Computed values

| compound | system | theory | remark | result |
|---|---|---|---|---|
| freestanding ZrO2 membrane with (100) faces and 6 cation layers, derived from the antipolar orthorhombic Pbca polymorph | HCl adsorbed on both surfaces at 1 per 27 Å² each, indexed to lattice parameters 10.1, 5.3 and 5.1 Å | r²SCAN on r²SCAN+rVV10 geometries | not checked against measurements | surface energy σ (mean of both faces, relative to the crystal and free HCl at 0 K) 0.69 J/m2; energy measured from the monoclinic (P21/c) bulk and a reservoir of free HCl at 0 K 232.6 meV per cation; bulk energy of the parent phase with respect to monoclinic P21/c bulk 39.8 meV per cation; average adsorption energy E_ads per HCl molecule, referenced to the clean slab (negative if favourable) -1.980 eV |
| unsupported 6-cation-layer HfO2 (001) slab cleaved from the tetragonal P42/nmc phase | indices based on a 3.6 × 3.6 × 5.2 Å unit cell, -3% in-plane biaxial strain, no adsorbates | r²SCAN on r²SCAN+rVV10 geometries | not checked against measurements | surface energy σ (mean of both faces, relative to the equally strained crystal) 1.38 J/m2; energy difference ΔE relative to the undeformed monoclinic (P21/c) bulk crystal 628.5 meV per cation; energy of the equally strained parent crystal relative to the unstrained bulk monoclinic (P21/c) phase 286.5 meV per cation; absolute vacuum-level difference between the two surfaces 0.00 eV |
| m-Hf0.5Zr0.5O2 (100) slab in vacuum (P21/c, 6 cation layers) | alternating Hf/Zr planes, 2 extra O in peroxide form per face per 27 Å² cell | one-shot HSE06 on r²SCAN+rVV10 orbitals and geometries | not checked against measurements | surface energy σ (mean of both faces, relative to the crystal and free O2 at 0 K) 2.19 J/m2; energy measured from the monoclinic (P21/c) bulk and a reservoir of free O2 at 0 K 625.4 meV per cation; oxygen adsorption energy E_ads per adatom in the peroxo configuration, with respect to the clean film and O2 (exothermic if negative) 0.405 eV; ΔIP vs. bare film (bulk VBM reference, mean of both surfaces) 1.38 eV |